DFT-PBE predicts that ordered Ta0.75Nb0.25Bi in C2, monoclinic has a D(E) averaged from about 0.4 eV below to about 0.4 eV above EF of 0.371 states/eV per atom and a mixing enthalpy with respect to I41md NbBi and I41md TaBi of -1.999 meV/atom.
DFT (r2SCAN) predicts that Pt substituting for Ti in a sheet of TiOBr (25% Pt) (remark: doubtful: the average over energy may be far from the value at the Fermi level itself, and can even change the other way) has a D(E) averaged from about 0.4 eV below to about 0.4 eV above EF of 0.092 states/eV per atom.
DFT (r2SCAN) gives Cu3InO2 in R-3m, rhombohedral a D(E) averaged from about 0.4 eV below to about 0.4 eV above EF of 0.080 states/eV per atom.
DFT-PBE gives C-site B (BC) in Ge7C in P-43m, cubic (1 out of 4) (remark: doubtful) a D(E) averaged from about 0.4 eV below to about 0.4 eV above EF of 0.133 states/eV per atom.
DFT (LDA) predicts that InBP2 in P3m1 (remark: doubtful: the average over energy may be far from the value at the Fermi level itself, and can even change the other way) has a D(E) averaged from about 0.4 eV below to about 0.4 eV above EF of 0.122 states/eV per atom.
DFT (LDA) gives a neutral Mo vacancy (site 1 of 2) in MoN in P63/mmc (32-atom cell) a D(E) averaged from about 0.4 eV below to about 0.4 eV above EF of 0.377 states/eV per atom.
DFT (r2SCAN) gives Al-site In (InAl) (next to 12 Al) in Al3Cu in P4/mmm, tetragonal (1 out of 24) a D(E) averaged from about 0.4 eV below to about 0.4 eV above EF of 0.323 states/eV per atom.
r2SCAN+SOC predicts that Cd4CsAs3 in R-3m, rhombohedral has a D(E) averaged from about 0.4 eV below to about 0.4 eV above EF of 0.064 states/eV per atom.